Simulation summary

According to PBEsol, Y2Co2RhSi [C2/m] has a lowest q = 0 optical phonon frequency ν_opt (minus sign if imaginary) of 99.67 1/cm. According to HSE06, chalcopyrite AISe [I-42d] has a lowest q = 0 optical phonon frequency ν_opt (minus sign if imaginary) of 30.83 1/cm.